HISS + transition-state theory with r2SCAN prefactors gives amorphous indium gallium magnesium oxide (In:Ga:Mg = 1:1:1 in atomic ratio) with interstitial hydrogen (simulation cell of 154 atoms, sample ID 4) (remark: a learned potential made the glass; the activation energy is too high, to judge by measurements on In-Ga-Zn oxides) a lg(D / cm² s⁻¹) at 100 °C for q = +1 of -20.5, a lg(D / cm² s⁻¹) at 200 °C for q = +1 of -16.3, a lg(D / cm² s⁻¹) at 300 °C for q = +1 of -13.6 and a lg(D / cm² s⁻¹) at 400 °C for q = +1 of -11.6.
r2SCAN + transition-state theory gives a-In-Ga-O (In:Ga = 1:5) containing an H_i defect (simulation cell of 180 atoms, sample ID 1) (remark: a learned potential made the glass; the activation energy is too high, to judge by measurements) a lg(D / cm² s⁻¹) at 100 °C for q = +1 of -19.8 and a lg(D / cm² s⁻¹) at 200 °C for q = +1 of -15.9.
DD-PBE0 + transition-state theory with r2SCAN prefactors gives a-Ga-Zn-O (Ga:Zn = 1:2) containing an H_i defect (simulation cell of 156 atoms, sample ID 1) (remark: a learned potential made the glass; the activation energy is too high, to judge by measurements) a log10 of the effective defect diffusivity in cm²/s at 100 °C, Fermi level at the conduction band minimum, including trapping at charge -1 of -23.8, a log10 of the effective defect diffusivity in cm²/s at 200 °C, Fermi level at the conduction band minimum, including trapping at charge -1 of -18.9, a log10 of the effective defect diffusivity in cm²/s at 300 °C, Fermi level at the conduction band minimum, including trapping at charge -1 of -15.6 and a log10 of the effective defect diffusivity in cm²/s at 400 °C, Fermi level at the conduction band minimum, including trapping at charge -1 of -13.4.
HSE06 (relaxed in HSE06) + transition-state theory with r2SCAN prefactors gives amorphous indium tin zinc oxide (In:Sn:Zn = 1:1:1 in atomic ratio) with interstitial hydrogen (simulation cell of 150 atoms, sample ID 5) (remark: a learned potential made the glass; the activation energy is too high, to judge by measurements on In-Ga-Zn oxides) a lg(D / cm² s⁻¹) at 100 °C for q = +1 of -19.1, a lg(D / cm² s⁻¹) at 200 °C for q = +1 of -15.1, a lg(D / cm² s⁻¹) at 300 °C for q = +1 of -12.6 and a lg(D / cm² s⁻¹) at 400 °C for q = +1 of -10.8.
HSE06 + transition-state theory with r2SCAN prefactors gives a-Ga-Zn-O (Ga:Zn = 2:1) containing an H_i defect (simulation cell of 168 atoms, sample ID 8) (remark: a learned potential made the glass; the activation energy is too high, to judge by measurements) a log10 of the effective defect diffusivity in cm²/s at 300 °C, Fermi level at the conduction band minimum, including trapping at charge -1 of -12.1 and a log10 of the effective defect diffusivity in cm²/s at 400 °C, Fermi level at the conduction band minimum, including trapping at charge -1 of -10.6.
DD-PBE0 + transition-state theory with r2SCAN prefactors gives amorphous indium tin zinc oxide (In:Sn:Zn = 3:1:2 in atomic ratio) with interstitial hydrogen (mean over samples) (remark: a learned potential made the glass; the activation energy is too high, to judge by measurements on In-Ga-Zn oxides) a log10 of the effective defect diffusivity in cm²/s at 100 °C, Fermi level at the conduction band minimum, including trapping at charge -1 of -16.7, a log10 of the effective defect diffusivity in cm²/s at 200 °C, Fermi level at the conduction band minimum, including trapping at charge -1 of -13.6, a log10 of the effective defect diffusivity in cm²/s at 300 °C, Fermi level at the conduction band minimum, including trapping at charge -1 of -11.6 and a log10 of the effective defect diffusivity in cm²/s at 400 °C, Fermi level at the conduction band minimum, including trapping at charge -1 of -10.2.
HISS + transition-state theory with r2SCAN prefactors gives interstitial H in amorphous In2O3 (in cells of 150 atoms) (simulation cell of 150 atoms, sample ID 5) (remark: a learned potential made the glass; the activation energy is too high, to judge by measurements on In-Ga-Zn oxides) a lg(D / cm² s⁻¹) at 100 °C for q = +1 of -16.9, a lg(D / cm² s⁻¹) at 200 °C for q = +1 of -13.4, a lg(D / cm² s⁻¹) at 300 °C for q = +1 of -11.1 and a lg(D / cm² s⁻¹) at 400 °C for q = +1 of -9.6.
r2SCAN + transition-state theory gives low-density a-InGaZnO4 (4.75 g/cm³) with interstitial H (simulation cell of 168 atoms, sample ID 3) (remark: a learned potential made the glass; the activation energy is too high, to judge by measurements) a log10 of the effective defect diffusivity in cm²/s at 100 °C, Fermi level at the conduction band minimum, including trapping at charge -1 of -21.3, a log10 of the effective defect diffusivity in cm²/s at 200 °C, Fermi level at the conduction band minimum, including trapping at charge -1 of -17.1 and a log10 of the effective defect diffusivity in cm²/s at 300 °C, Fermi level at the conduction band minimum, including trapping at charge -1 of -14.4.